## aqueous-phase hydrolysis of the In-N linkage by water in the InF2(H2O)-NHIn(OH)2(H2O) cluster representing InN, pure-water hydrolysis, 3 explicit water molecules added
LC-ωPBE-D3(BJ)/SMD//B3LYP-D4 results
remark: this method missed its lab check; the change with temperature is unreliable; the metal has fewer neighbors than in many solids, so may react far more easily than its film; the metal may hold too few waters; ωB97M-V's barriers on metals are below measured ones; forms with a further bridge, which can be much lower, were left out
log10 of the per-bond transition state theory rate in s⁻¹ at 80 °C in pure H2O: 2.4
log10 of the per-bond transition state theory rate in s⁻¹ at 160 °C in pure H2O: 4.2

## Zn_n cluster (n = 6) adsorbed on a 1T-phase PtSe2 monolayer, lowest-energy flat-lying configuration
r²SCAN+rVV10 results
remark: the flat form isn't level
r_min(Zn-Zn) within the cluster: 2.39 Å
nearest-neighbour distance to surface Se: 2.51 Å
cluster net charge from Bader analysis: 1.68 e
sum of the Hirshfeld spin moments of the cluster atoms: 0.0 μ_B
cluster–support adhesion energy, E_adh (gas-phase cluster fixed in the adsorbed geometry as reference, positive for binding): 3.43 eV

## freestanding (101)-oriented tetragonal ZrO2 (P42/nmc) thin film with a thickness of 6 cation layers, orientation indexed to a 3.6 × 3.6 × 5.2 Å cell, clean slab, 1 substitutional Y at Zr sites with 1 interstitial H in each 45 Å² lateral cell, dopants in cation layer 1 from the surface
r²SCAN+rVV10 results
remark: not checked against measurements
incorporation energy of Y from bixbyite Y2O3 and H2O, with monoclinic ZrO2 as by-product: -1.860 eV per Y
doping-induced change in the vacuum level difference (dopant-side surface minus opposite surface): -1.27 eV

## amorphous In-Ga-Zn-O (In:Ga:Zn = 2:1:2), Ga atom (bonded to 4 O; 2.68 Å from the defect) at interstitial H (charge +1; as a hydroxyl; nearest metals Zn at 2.4 Å, Zn at 2.4 Å, In at 2.5 Å, In at 2.6 Å and Ga at 2.7 Å)
LAK on r²SCAN geometries results
remark: such values missed their lab check; a learned potential made the glass
⁷¹Ga quadrupole coupling C_Q (eQV_zz/h): 22.0 MHz